DFT (LDA) run on WSSe/BP bilayer (WSSe as Se-W-S from the bottom, BP uppermost) in AbA Ac stacking, sites labeled bottom to top, uppercase for anions and lowercase for cations, strained to the same lattice parameter (remark: not checked against measurements) finished: stacking energy relative to AbA Ba = 24.99 meV per unit cell, perpendicular distance between facing atomic planes of neighbouring layers = 3.634 Å, electrostatic potential of the top vacuum region relative to the bottom one = -593.9 mV